Computed values

| compound | space group | theory | theoretical bandgap [eV] |
|---|---|---|---|
| CaAg2S2 | P-3m1 | HSE06 | 1.9 |